Calculated properties

* adsorbate-free α-quartz SiO₂(0001) terminated by siloxane bridges, etch step (*O)4Si + HCl(g) → (*O)3SiCl + *OH (HCl breaking the Si-O back bond), periodic slab with a lateral area of 1.44 nm²: HSE06-D3(BJ)//r2SCAN+rVV10 (remark: one edge is a state of the slab's back) calculated gap of the thin slab with its surface states (before the step) 7.71 eV, highest occupied level of the slab (before the step, relative to vacuum) -9.71 eV, lowest unoccupied level of the slab (before the step, relative to vacuum) -2.00 eV, calculated gap of the thin slab with its surface states (with the products adsorbed) 7.38 eV
* layered hexagonal GaN alloyed with Ca and Zr (8.33% and 8.33% of the cation sublattice, respectively), flat layers imposed, in-plane lattice fixed to that of wurtzite (0001) at 0% biaxial strain, one Ga₄₀Ca₄Zr₄N₄₈ special quasirandom structure: PBEsol (remark: not checked against measurements) energy relative to the wurtzite film 409.7 meV per formula unit
* reaction MoCp2* → Mo(Cp)* + (Cp)* on Mo(111): harmonic transition-state theory on optB88-vdW//rev-vdW-DF2 (remark: the same calculation in rev-vdW-DF2 missed its lab check on barriers; an adsorbate's ring lies on the surface, and has nearly left its metal) log10 of the forward rate constant in s⁻¹ (200 °C) 8.0, log10 of the forward rate constant in s⁻¹ (300 °C) 8.8, log10 of the forward rate constant in s⁻¹ (400 °C) 9.5
* a regular As-As bond with added 2 F near the interface of Al2O3 on As-terminated In0.5Ga0.5As(001), 1.2 Å into the In0.5Ga0.5As from interface 1, the upper As-terminated (001) face of In0.5Ga0.5As against Al2O3: r2SCAN (remark: one site in one model; one charge is only metastable; the passivant doesn't stay bonded at the defect; the defect moves or rebonds away from this site; includes a wider rearrangement of the stack; the same calculation in HSE06 missed its lab check) transition level above valence band of In0.5Ga0.5As (+2/0) -0.33 eV, transition level above valence band of In0.5Ga0.5As (+1/0) -0.94 eV, transition level above valence band of In0.5Ga0.5As (0/-1) 0.68 eV, transition level above valence band of In0.5Ga0.5As (0/-2) 0.43 eV
* amorphous In-Ga-Zn-O (In:Ga:Zn = 1:4:1), O atom (bonded to 1 Ga and 2 Zn; 3.79 Å from the defect) at interstitial H (charge -1; as a hydroxyl; nearest metals Zn at 2.4 Å, Ga at 2.5 Å, In at 2.6 Å, Zn at 2.7 Å and Zn at 2.7 Å): HSE06 on r2SCAN geometries (remark: such values missed their lab check; a learned potential made the glass; it may ionize in a larger cell; metals trap two of the electrons, and in HSE06 such forms are almost never as stable as charge +1) quadrupole coupling C_Q of ¹⁷O 4.88 MHz
* Ge dangling bond with mixed back-bonding (two Si, one Ge) near SiO₂-covered relaxed Si₀.₇₅Ge₀.₂₅(001), 0.9 Å into the Si0.75Ge0.25 from interface 1, total charge 0, reaction: Ge• + H2 → Ge-H + H: RPBE (remark: one path at one site in one model; an end point may not be fully relaxed; the same calculation in HSE06 missed its lab check) reaction energy from separated reactants to separated products 1.51 eV
* polar orthorhombic HfO₂ [Pca2₁, no. 29], hydrogen-aluminum pair (Hᵢ–Al_Hf), charge 0, C1 symmetry, local vibrational mode: the highest of 2, mainly a stretch of O-H: HSE06 at r2SCAN's lattice (remark: rough, as the stretch pulls hard on its neighbours) harmonic wavenumber 3544 cm-1
* lone chromium adatom on otherwise adsorbate-free β-Mo₂N(001): transition-state theory on RPBE with rev-vdW-DF2's prefactor (remark: the same calculation in r2SCAN+rVV10 missed its lab check on barriers) rate per path of hopping in the easiest direction (25 °C) 24000 s⁻¹, rate per path of hopping in the easiest direction (100 °C) 990000 s⁻¹, rate per path of hopping in the easiest direction (250 °C) 6.8e+07 s⁻¹, rate per path of hopping in the easiest direction (400 °C) 7e+08 s⁻¹